[r2SCAN meta-GGA] ordered In0.6Al0.4As0.2Sb0.8 [R3m], +2% biaxial strain in the (10-10) plane (remark: without LO-TO splitting): top optical phonon = 338 cm-1
[HSE06 hybrid DFT] AlB2-type CrB2 [P6/mmm], +1.5% shear strain between [1-100] and [11-20] (remark: without LO-TO splitting): top optical phonon = 942 cm-1
[BLYP] ordered Mg0.25Hg0.75Te [P3m1] (remark: without LO-TO splitting): top optical phonon = 238 cm-1
[PET-OMat-S (machine-learned potential)] ordered In0.4Al0.6P0.4Sb0.6 [R3m], on the lattice of In2Al3As2Sb3 (remark: without LO-TO splitting): top optical phonon = 392 cm-1